First-principles data

Compound & Case & Method & Remark & Quadrupole coupling C_Q of ⁷¹Ga [MHz] \\
\hline
amorphous InGaZnO4 (cooled at 3 K/ps) & Ga atom (bonded to 5 O at 1.85 to 2.12 Å), defect-free, quenched sample 5 & HSE06 on r2SCAN geometries & such values missed their lab check; a learned potential made the glass & -8.9 \\